crystal & symmetry & theory & formation energy [eV atom⁻¹] \\
\hline
rhombohedral BaHfP₂ & R3̄m & vdW-DF-C09 & -1.25 \\
tetragonal CsLiSe & P4/nmm & rSCAN & -1.35 \\